With r²SCAN, we obtain for W₅Nb₄ [I4/mmm, tetragonal] a formation enthalpy of -0.04 eV atom⁻¹.
With r²SCAN, we obtain for CaB₂F₈ [C2/c, monoclinic] a formation enthalpy of -3.43 eV atom⁻¹.
With r²SCAN+rVV10, we obtain for RbSrBiBr6 [P-31c] a formation enthalpy of -1.60 eV atom⁻¹.
With r²SCAN+rVV10, we obtain for CdPtBr5 [C2/c] a formation enthalpy of -0.59 eV atom⁻¹.